Calculated properties

| Compound | Functional | d<sub>min</sub>(O–Sc), adsorbate O to surface Sc [Å] | r(O–H) within the adsorbate [Å] |
|---|---|---|---|
| OH on the Sc/Si-terminated ScSi(010) surface (c < a < b setting) | rev-vdW-DF2 | 2.18 | 0.98 |